monoclinic Ca7V3N9 (space group #11)
functional: DFT (r2SCAN)
mean Bader charge (Ca): 1.46 e
mean Bader charge (V): 1.71 e
mean Bader charge (N): -1.71 e

trigonal CsSrLaBr6 (space group #163)
functional: r2SCAN+rVV10
mean Bader charge (Cs): 0.87 e
mean Bader charge (Sr): 1.59 e
mean Bader charge (La): 2.02 e
mean Bader charge (Br): -0.75 e

orthorhombic Y7Ir2Bi2 (space group #44)
functional: DFT (r2SCAN)
mean Bader charge (Y): 1.45 e
mean Bader charge (Ir): -3.14 e
mean Bader charge (Bi): -1.93 e

monoclinic Na2Zn2S3 (space group #15)
functional: DFT (r2SCAN)
mean Bader charge (Na): 0.86 e
mean Bader charge (Zn): 0.93 e
mean Bader charge (S): -1.19 e

monoclinic La8As3P4 (space group #12)
functional: r2SCAN+rVV10
mean Bader charge (La): 1.58 e
mean Bader charge (As): -1.74 e
mean Bader charge (P): -1.79 e

hexagonal Ca2NiCuP2 (space group #187)
functional: DFT (r2SCAN)
mean Bader charge (Ca): 1.42 e
mean Bader charge (Ni): -0.30 e
mean Bader charge (Cu): -0.09 e
mean Bader charge (P): -1.23 e

cubic Mg3Ru2 (space group #213)
functional: DFT (r2SCAN)
mean Bader charge (Mg): 1.47 e
mean Bader charge (Ru): -2.21 e

Ca2Pd5Zn4 (space group Fmmm)
functional: DFT (r2SCAN)
mean Bader charge (Ca): 1.46 e
mean Bader charge (Pd): -0.72 e
mean Bader charge (Zn): 0.17 e

tetragonal Rh2TaSn (space group #139)
functional: DFT (r2SCAN)
mean Bader charge (Rh): -0.81 e
mean Bader charge (Ta): 1.34 e
mean Bader charge (Sn): 0.29 e

triclinic TeSe (space group #1)
functional: r2SCAN+rVV10
mean Bader charge (Te): 0.25 e
mean Bader charge (Se): -0.25 e

rhombohedral SrNiPd2Ga4 (space group #166)
functional: DFT (r2SCAN)
mean Bader charge (Sr): 1.37 e
mean Bader charge (Ni): -0.27 e
mean Bader charge (Pd): -0.86 e
mean Bader charge (Ga): 0.15 e

Hf2TiP2 (space group P4/mbm)
functional: DFT (r2SCAN)
mean Bader charge (Hf): 1.34 e
mean Bader charge (Ti): 0.99 e
mean Bader charge (P): -1.83 e

orthorhombic MgAg8Sn2 (space group #71)
functional: DFT (r2SCAN)
mean Bader charge (Mg): 1.58 e
mean Bader charge (Ag): -0.27 e
mean Bader charge (Sn): 0.30 e

SrCr2P2 (space group I4/mmm)
functional: DFT (r2SCAN)
mean Bader charge (Sr): 1.45 e
mean Bader charge (Cr): 0.79 e
mean Bader charge (P): -1.52 e

monoclinic Sr2CrSnO6 (space group #12)
functional: r2SCAN+U
mean Bader charge (Sr): 1.63 e
mean Bader charge (Cr): 2.12 e
mean Bader charge (Sn): 2.58 e
mean Bader charge (O): -1.32 e

orthorhombic HfZr2Bi3 (space group #63)
functional: r2SCAN+rVV10
mean Bader charge (Hf): 1.00 e
mean Bader charge (Zr): 1.19 e
mean Bader charge (Bi): -1.12 e

pyrite-type rhodium disulfide
functional: DFT (r2SCAN)
mean Bader charge (Rh): 0.48 e
mean Bader charge (S): -0.24 e

cubic K6RaBr8 (space group #225)
functional: r2SCAN+rVV10
mean Bader charge (K): 0.84 e
mean Bader charge (Ra): 1.56 e
mean Bader charge (Br): -0.83 e

cubic TiTaFeIr (space group #216)
functional: DFT (r2SCAN)
mean Bader charge (Ti): 1.46 e
mean Bader charge (Ta): 1.15 e
mean Bader charge (Fe): -0.43 e
mean Bader charge (Ir): -2.19 e

monoclinic CsLiCoI4 (space group #11)
functional: r2SCAN+U+rVV10
mean Bader charge (Cs): 0.84 e
mean Bader charge (Li): 0.91 e
mean Bader charge (Co): 0.86 e
mean Bader charge (I): -0.65 e

tetragonal Pd7InSb2P2 (space group #139)
functional: DFT (r2SCAN)
mean Bader charge (Pd): -0.25 e
mean Bader charge (In): 0.81 e
mean Bader charge (Sb): 0.41 e
mean Bader charge (P): 0.07 e

triclinic HfTe4Cl6 (space group #2)
functional: r2SCAN+rVV10
mean Bader charge (Hf): 2.49 e
mean Bader charge (Te): 0.39 e
mean Bader charge (Cl): -0.67 e

orthorhombic RbGdMgTe3 (space group #63)
functional: r2SCAN+rVV10
mean Bader charge (Rb): 0.81 e
mean Bader charge (Gd): 1.77 e
mean Bader charge (Mg): 1.59 e
mean Bader charge (Te): -1.39 e

tetragonal CaNi2SiP (space group #107)
functional: DFT (r2SCAN)
mean Bader charge (Ca): 1.37 e
mean Bader charge (Ni): -0.25 e
mean Bader charge (Si): 0.17 e
mean Bader charge (P): -1.04 e